Simulation summary

| compound | symmetry | functional | Fermi-level density of states g(E_F) in the presence of SOC [per eV per atom] |
|---|---|---|---|
| Hf4PdZn3 | P4/mmm | r2SCAN | 0.53 |